formula & system & method & remark & result \\
\hline
In-Ga-Zn oxide (amorphous, 2:1:1 metal atomic ratio) & O atom (bonded to 1 In and 3 Zn; 3.12 Å from the defect) at an O vacancy (charge +2; the missing O was bonded to 2 In, 1 Ga and 1 Zn; nearest metals In at 2.1 Å, Zn at 2.4 Å, Ga at 2.4 Å, In at 2.7 Å and In at 3.5 Å) & DFT (r2SCAN) & such values missed their lab check; a learned potential made the glass; the structure isn't a minimum in HSE06 & C_Q (e²qQ/h) of ¹⁷O -3.55 MHz; asymmetry parameter of the nuclear quadrupole interaction 0.86 \\
Ni(tmeda)(C2H4)Cl adsorbed on Ni(111) & tmeda: tetramethylethylenediamine & r²SCAN+rVV10//rev-vdW-DF2 & the same calculation in rev-vdW-DF2 missed its lab check; some starts fell apart, so it may be short-lived & ΔEf (vs. Ni(s), CH4(g), NH3(g), HCl(g), H2(g)) 5.72 eV \\